Calculated properties

(101) surface of α-cristobalite SiO2 with 4.9 Q³ silanols/nm², band of the rock of CH3 bonded to Si (the highest in wavenumber of 3 such; 3 modes per cell) at the reacting site before the step O-SiMe3* + ZrCl4 → O-ZrCl3* + SiMe3Cl (earlier: SiMe3(NMe2) binds at O-H and loses NMe2 as HNMe2), computational cell 1.6 nm² in area by r²SCAN+rVV10 (remark: not checked against measurements) → per-cell infrared absorption intensity for light polarized normal to the surface 25 km/mol